Task: estimate the PBE result for a sheet of VSTe.
Answer: mean nearest-neighbour distance 2.482 Å, thickness d from the bottommost to the topmost atom 3.104 Å, a-axis lattice constant 3.473 Å and avg. NN distance at the V site (6 neighbors) 2.549 Å